cubic Mn4Zn3YO12 (Im-3) was studied in r2SCAN+U, where its orbital-resolved DOS at EF for Y 4d (eV⁻¹ per Y atom) equals 0.002, its orbital-resolved DOS at EF for Zn 3d (eV⁻¹ per Zn atom) equals 0.004, its orbital-resolved DOS at EF for Mn 3d (eV⁻¹ per Mn atom) equals 0.29 and its orbital-resolved DOS at EF for O 2p (eV⁻¹ per O atom) equals 0.061.
tetragonal ZnRh4Sr2As3 (P-4m2) was studied in r2SCAN, where its nearest-neighbour Rh–As distance equals 2.44 Å, its nearest-neighbour Rh–Zn distance equals 2.49 Å and its nearest-neighbour Sr–Rh distance equals 3.25 Å.
Within r2SCAN, monoclinic TaZrC (C2/m) is found to have a Zr 4d orbital occupancy per atom of 3.0, an occupied Zr 4d band centre relative to EF of -2.10 eV, a Ta 5d orbital occupancy per atom of 3.8, an occupied Ta 5d band centre relative to EF of -2.50 eV, a C 2p orbital occupancy per atom of 3.3 and an occupied C 2p band centre relative to EF of -3.86 eV.
CuMn2O5 (C2/c) was studied in r2SCAN+U, where its Vzz(Cu) equals 9.21 ×10²¹ V/m², its Cu quadrupolar asymmetry parameter ηQ equals 0.87, its modulus of the copper nuclear quadrupole coupling e²Qq/h equals 49.0 MHz, its Cu NQR frequency ν_NQR (highest line) equals 27.4 MHz, its Vzz(Mn) equals 1.19 ×10²¹ V/m² and its Mn quadrupolar asymmetry parameter ηQ equals 0.29.
cubic TlKFr2Br6 (Fm-3m) was studied in r2SCAN+rVV10, where its centroid of the occupied Br 4p PDOS (E_VBM = 0) equals -0.86 eV.
Within r2SCAN, rhombohedral In3ZnCu8 (R3m) is found to have an enthalpy of formation of -0.01 eV per atom.
Rb4FeS4 (P42/nmc) was studied in r2SCAN+SOC, where its MAE density equals 0.34 MJ/m³, its magnetic anisotropy energy (MAE) equals 0.60 meV per magnetic atom and its spin magnetisation equals 0.17 T.
Within r2SCAN+rVV10, triclinic C4H18N2O9P2 (P-1) is found to have a mean atoms-in-molecules (AIM) charge on C of 0.41 e, a mean atoms-in-molecules (AIM) charge on H of 0.34 e, a mean atoms-in-molecules (AIM) charge on P of 3.86 e, a mean atoms-in-molecules (AIM) charge on O of -1.46 e and a mean atoms-in-molecules (AIM) charge on N of -1.17 e.